Crystal; Symmetry; System; Functional; Remark; Result
wurtzite GaN; P63mc; P on Ga's site, charge +2; r²SCAN; such values missed their lab check; initial-state N 1s core-level binding-energy shift relative to the perfect crystal, averaged over 4 atoms 1.7 Å from the defect center 1.72 eV
beta-Si3N4; -; Si vacancy (V_Si), charge state -2, at the N site with 3 Si neighbors at 1.73 Å; r²SCAN; such values missed their lab check; "initial-state ΔBE(N 1s) vs. defect-free crystal (single atom at r = 1.2 Å from defect center) 0.25 eV; initial-state ΔBE(N 1s) vs. defect-free crystal (single atom at r = 2.3 Å from defect center) -0.79 eV; initial-state N 1s core-level binding-energy shift relative to the perfect crystal, averaged over 2 atoms 2.7 Å from the defect center -3.39 eV; initial-state N 1s core-level binding-energy shift relative to the perfect crystal (single atom 2.8 Å from the defect center, lower value of the 2 inequivalent sites at that distance) -0.67 eV; N 1s BE shift vs. defect-free bulk in the initial-state approximation (single atom 2.8 Å from the defect centre, higher-valued of 2 environments at this distance) 0.64 eV; initial-state N 1s core-level binding-energy shift relative to the perfect crystal, averaged over 4 atoms 2.9 Å from the defect center -0.97 eV"
wurtzite AlN; P6_3mc; interstitial N (N_i), charge state +3; r²SCAN; such values missed their lab check; "initial-state ΔBE(N 1s) vs. defect-free crystal (single atom at r = 0.0 Å from defect center) 7.72 eV; initial-state ΔBE(N 1s) vs. defect-free crystal (single atom at r = 1.1 Å from defect center) 7.60 eV; initial-state N 1s core-level binding-energy shift relative to the perfect crystal, averaged over 2 atoms 2.6 Å from the defect center 1.58 eV; initial-state N 1s core-level binding-energy shift relative to the perfect crystal, averaged over 2 atoms 2.7 Å from the defect center 1.73 eV; initial-state N 1s core-level binding-energy shift relative to the perfect crystal (single atom 3.2 Å from the defect center, lower value of the 2 inequivalent sites at that distance) 1.37 eV; initial-state ΔEB(N 1s) w.r.t. perfect crystal (avg. of 2 atoms at r = 3.2 Å from defect center, higher-valued of 2 site types at this r) 1.59 eV"
cubic BN; F-43m; Si–vacancy defect pair (Si_B–V_N), charge state +2; r²SCAN; such values missed their lab check; "initial-state N 1s core-level binding-energy shift relative to the perfect crystal, averaged over 3 atoms 2.1 Å from the defect center 1.36 eV; initial-state N 1s core-level binding-energy shift relative to the perfect crystal, averaged over 6 atoms 2.6 Å from the defect center 1.63 eV; initial-state N 1s core-level binding-energy shift relative to the perfect crystal, averaged over 3 atoms 3.1 Å from the defect center 1.54 eV"